At the PBEsol level, monoclinic Ge₄Bi₃SbSe₁₀ [Pm] shows a mean distance from Sb to its 6 nearest neighbours of 2.866 Å and a mean distance from Bi to its 6 nearest neighbours of 2.918 Å. At the PBE level, orthorhombic GeScSbSe₂Te₂ [F222] shows a mean distance from Sb to its 6 nearest neighbours of 2.944 Å.